At the DFT (r2SCAN) level, Cu2Mg4La (space group No. 136) shows a Drude plasma frequency of 3.63 eV, a Fermi velocity v_F (rms) of 4.83 ×10⁵ m/s, a product of resistivity and mean free path of 20.3 ×10⁻¹⁶ Ω m², a lowest plasma frequency ω_p of 3.20 eV, a maximum plasma energy ħω_p of 4.37 eV and a best-axis ρλ of 14.8 ×10⁻¹⁶ Ω m².

At the DFT (r2SCAN) level, Zr2GaP (space group Cmcm) shows a Drude plasma frequency of 3.42 eV, a Fermi velocity v_F (rms) of 4.71 ×10⁵ m/s, a product of resistivity and mean free path of 21.7 ×10⁻¹⁶ Ω m², a lowest plasma frequency ω_p of 3.07 eV, a maximum plasma energy ħω_p of 3.92 eV and a best-axis ρλ of 16.7 ×10⁻¹⁶ Ω m².

At the DFT (r2SCAN) level, Co5PdPt2 (space group I4/mmm) shows a Drude plasma frequency of 6.16 eV, a Fermi velocity v_F (rms) of 4.34 ×10⁵ m/s, a product of resistivity and mean free path of 7.94 ×10⁻¹⁶ Ω m², a lowest plasma frequency ω_p of 6.04 eV, a maximum plasma energy ħω_p of 6.39 eV and a best-axis ρλ of 7.79 ×10⁻¹⁶ Ω m².

At the DFT (r2SCAN) level, Zn2BaGeSi (space group No. 107) shows a Drude plasma frequency of 3.50 eV, a Fermi velocity v_F (rms) of 8.07 ×10⁵ m/s, a product of resistivity and mean free path of 33.9 ×10⁻¹⁶ Ω m², a lowest plasma frequency ω_p of 2.83 eV, a maximum plasma energy ħω_p of 3.79 eV and a best-axis ρλ of 30.3 ×10⁻¹⁶ Ω m².

At the r2SCAN+rVV10 level, V2NiS5 (space group No. 63) shows a Drude plasma frequency of 0.53 eV, a Fermi velocity v_F (rms) of 1.35 ×10⁵ m/s, a product of resistivity and mean free path of 272 ×10⁻¹⁶ Ω m², a lowest plasma frequency ω_p of 0.21 eV, a maximum plasma energy ħω_p of 0.74 eV and a best-axis ρλ of 146 ×10⁻¹⁶ Ω m².

At the DFT (r2SCAN) level, Cu3Y5 (space group No. 2) shows a Drude plasma frequency of 1.51 eV, a Fermi velocity v_F (rms) of 1.49 ×10⁵ m/s, a product of resistivity and mean free path of 35.1 ×10⁻¹⁶ Ω m², a lowest plasma frequency ω_p of 1.36 eV, a maximum plasma energy ħω_p of 1.68 eV and a best-axis ρλ of 29.2 ×10⁻¹⁶ Ω m².

According to DFT (r2SCAN), Ga2Fe2YB (space group No. 123) has a Drude plasma frequency of 2.14 eV, a Fermi velocity v_F (rms) of 2.50 ×10⁵ m/s, a product of resistivity and mean free path of 30.5 ×10⁻¹⁶ Ω m², a lowest plasma frequency ω_p of 1.86 eV, a maximum plasma energy ħω_p of 2.26 eV and a best-axis ρλ of 27.4 ×10⁻¹⁶ Ω m².

According to r2SCAN+rVV10, CuNiBa (space group No. 11) has a Drude plasma frequency of 2.32 eV, a Fermi velocity v_F (rms) of 3.06 ×10⁵ m/s, a product of resistivity and mean free path of 31.4 ×10⁻¹⁶ Ω m², a lowest plasma frequency ω_p of 1.42 eV, a maximum plasma energy ħω_p of 2.70 eV and a best-axis ρλ of 22.9 ×10⁻¹⁶ Ω m².

According to r2SCAN+rVV10, Cs2HgBr (space group Cmcm) has a Drude plasma frequency of 2.23 eV, a Fermi velocity v_F (rms) of 4.37 ×10⁵ m/s, a product of resistivity and mean free path of 49.2 ×10⁻¹⁶ Ω m², a lowest plasma frequency ω_p of 0.42 eV, a maximum plasma energy ħω_p of 3.19 eV and a best-axis ρλ of 26.7 ×10⁻¹⁶ Ω m².

At the DFT (r2SCAN) level, Ti2ScYGe2 (space group No. 99) shows a Drude plasma frequency of 2.29 eV, a Fermi velocity v_F (rms) of 3.61 ×10⁵ m/s, a product of resistivity and mean free path of 34.4 ×10⁻¹⁶ Ω m², a lowest plasma frequency ω_p of 0.19 eV, a maximum plasma energy ħω_p of 2.80 eV and a best-axis ρλ of 23.0 ×10⁻¹⁶ Ω m².

According to DFT (r2SCAN), Zn6RhMn (space group No. 187) has a Drude plasma frequency of 4.82 eV, a Fermi velocity v_F (rms) of 6.28 ×10⁵ m/s, a product of resistivity and mean free path of 15.4 ×10⁻¹⁶ Ω m², a lowest plasma frequency ω_p of 4.35 eV, a maximum plasma energy ħω_p of 5.66 eV and a best-axis ρλ of 11.9 ×10⁻¹⁶ Ω m².

At the r2SCAN+rVV10 level, Ba4Sb3 (space group No. 220) shows a Drude plasma frequency of 1.55 eV, a Fermi velocity v_F (rms) of 1.77 ×10⁵ m/s and a product of resistivity and mean free path of 42.9 ×10⁻¹⁶ Ω m².